Q: What does PBE give for a Nb dopant on a Ta site (site 1 of 2) in LuScTa<sub>2</sub>O<sub>8</sub> [P2, No. 3] (1-in-4 replacement)?
A: The cell length a is 4.904 angstrom, the length of lattice vector b is 5.755 angstrom, the lattice constant c is 5.176 angstrom, the average of the 6 shortest interatomic distances from the doping site is 2.023 angstrom and the per-atom volume change ΔV/V<sub>0</sub> is -0.013 %.

Q: What does PBE+D3(BJ) give for a freestanding sheet of CdSbSe<sub>3</sub> [C2/m, No. 12] (1-layer)?
A: The mean NN distance is 2.581 angstrom, the vertical distance between the top and bottom atoms is 3.791 angstrom and the cell length a is 6.756 angstrom.

Task: estimate the r2SCAN result for neutral interstitial Cd in Cd<sub>3</sub>MgS<sub>2</sub>Se<sub>2</sub> [Cmm2, No. 35] (32-atom supercell, elemental reference states).
Answer: formation energy 2.78 eV

Q: What does HSE06 give for a Sn dopant on an As site (next to 4 Ga) in Ga<sub>2</sub>AlPAs<sub>2</sub> [P3m1, No. 156] (1-in-8 replacement) (remark: doubtful)?
A: The net spin magnetic moment per cell is 0.000 Bohr magnetons and the highest spin moment of any atom is 0.000 Bohr magnetons.

Task: estimate the PBE result for a neutral Se vacancy (site 1 of 3) in a sheet of HfSSe (27-atom cell) (remark: doubtful).
Answer: vacuum work function 4.97 eV

Task: estimate the HSE06@PBE result for GeSnO<sub>4</sub> [Cmmm, No. 65].
Answer: calculated E<sub>g</sub> 2.85 eV

Task: estimate the PBE+D3(BJ) result for ZrSnS4 [P2/m] (remark: without LO-TO splitting).
Answer: ω<sub>max</sub>(Γ) 328 1/cm

Task: estimate the PBEsol result for Al<sub>2</sub>InGaO<sub>6</sub> [R3, No. 146].
Answer: stiffness matrix element C44 97.82 GPa, highest Γ-point phonon frequency of the simulation cell 688.2 1/cm, mixing enthalpy with respect to R3 In<sub>3</sub>GaO<sub>6</sub> and R3 Al<sub>3</sub>GaO<sub>6</sub> 29.36 meV atom⁻¹, Poisson's ratio (Voigt–Reuss–Hill average) 0.276, polycrystalline longitudinal sound velocity 7.825 km s⁻¹ and transverse acoustic velocity v<sub>T</sub> in polycrystalline form 4.355 km s⁻¹